The reaction O-H* + MoO2Cl2 → O-MoO2Cl* + HCl at a full inhibitor layer of octylphosphonic acid (bound by OctPO3H2 + OH* → PC8H18O3* + H2O; 4.1 per nm²), less one molecule per cell, on a-SiO2 with an OH site density of 4.1 sites/nm² (cell footprint 1.45 nm²) was studied in ωB97M-V//r2SCAN+rVV10 (remark: not checked against measurements; one patch of a glass that a learned potential made; the reference layer relaxed to a lower form; the slab has a lower form; the top may be a constrained point on the way into the layer), where its transition-state energy relative to the separated reactants equals -0.19 eV.